First-principles data

Q: What does r2SCAN give for Sc7Cl10 (#12)?
A: The formation energy is -1.98 eV atom⁻¹.

Task: estimate the r2SCAN result for K2PbBi2O6 (#12).
Answer: formation energy -1.29 eV atom⁻¹

Q: What does r2SCAN+rVV10 give for BiScSe2 (R-3m)?
A: The formation energy is -1.23 eV atom⁻¹.

Task: estimate the r2SCAN result for LaY2Zr (R3m).
Answer: formation energy 0.10 eV atom⁻¹

Q: What does r2SCAN give for Tb4Si2O7S3 (I41/amd)?
A: The formation energy is -3.19 eV atom⁻¹.

Q: What does r2SCAN give for BaNi2In (#63)?
A: The formation energy is -0.18 eV atom⁻¹.

Task: estimate the r2SCAN result for Sc8Ag (#139).
Answer: formation energy 0.03 eV atom⁻¹

Task: estimate the r2SCAN+U result for CaWSbO6 (#15).
Answer: formation energy -2.28 eV atom⁻¹

Task: estimate the r2SCAN result for ordered Hf1.5Ti0.5Ru (#123).
Answer: formation energy -0.55 eV atom⁻¹

Task: estimate the r2SCAN result for LiCm(CO3)2 (C2/c).
Answer: formation energy -2.26 eV atom⁻¹

Task: estimate the r2SCAN result for Ba2Ga3Te6O16F5 (#127).
Answer: formation energy -1.96 eV atom⁻¹

Q: What does r2SCAN give for BaAg2ZrF8 (P2/m)?
A: The formation energy is -3.08 eV atom⁻¹.